Computed values

| formula | space group | system | functional | result |
|---|---|---|---|---|
| ordered CdS0.25Se0.5Te0.25 | C2/m | - | DFT (PBEsol) | density of electronic states g(E) within roughly 0.2 eV on either side of the Fermi level 0.164 states/eV per atom |
| Ti3AlC | Pm-3m | P = 6 GPa | DFT (PBEsol) | density of electronic states g(E) within roughly 0.2 eV on either side of the Fermi level 0.552 states/eV per atom; isotropically averaged Drude plasma energy 3.208 eV; ρ0λ averaged over transport directions 15.53 10⁻¹⁶ Ω m² |
| ordered Na0.5Li0.5Ba3N | P-6m2 | - | r2SCAN meta-GGA | density of electronic states g(E) within roughly 0.2 eV on either side of the Fermi level 0.686 states/eV per atom |
| HfWO4 | Cmmm | - | DFT (PBE) | density of electronic states g(E) within roughly 0.2 eV on either side of the Fermi level 0.747 states/eV per atom |
| PbSi3C2Ge2 | P3m1 | - | DFT-LDA | density of electronic states g(E) within roughly 0.2 eV on either side of the Fermi level 0.179 states/eV per atom |
| HfTaSi | Amm2 | uniaxially strained by +3% along [010] | DFT (PBE) | density of electronic states g(E) within roughly 0.2 eV on either side of the Fermi level 0.734 states/eV per atom; strain energy Es 4.274 meV/atom; uniaxial tensile stress (negative in compression) 2.610 GPa |
| Hf2SiGe | Pmmm | - | DFT-LDA | density of electronic states g(E) within roughly 0.2 eV on either side of the Fermi level 0.426 states/eV per atom |
| TaP | P-6m2 | -2.25% (11-20) biaxial strain, out-of-plane dimension fixed | DFT (PBE) | density of electronic states g(E) within roughly 0.2 eV on either side of the Fermi level 0.149 states/eV per atom; strain energy Es 27.21 meV/atom; average in-plane stress (tensile positive) -12.76 GPa |